Calculated properties

* Σ3 (111)[1$\bar{1}$0] symmetric tilt CSL boundary in CsCl-type RuAl with Al substituted by Mo, one segregated atom for every 0.62 nm² of boundary: RPBE (remark: not checked against measurements) segregation energy from a substitutional site in bulk RuAl (negative if bound) (most stable site) 0.44 eV